Calculated properties

As7GaIn6 (space group Cm, No. 8), tin replacing indium (Sn_In) (site 6 of 6), 1 out of 18
functional: DFT (LDA)
remark: doubtful: it includes the strain energy of another functional's geometry
substitution energy E_sub: 0.64 eV